crystal	symmetry	functional	remark	electron band mass [m_0]
monoclinic Ag2Ga2STe3	C2, #5	mTASK	-	0.14
TiV2O4	Imma	r²SCAN	doubtful	3.90
In2S2Te	Cc	HSE06	-	0.22
monoclinic Sr4GeSI2	P2/m, #10	optB88-vdW	doubtful: the gap is so narrow that the bands may be inverted	0.14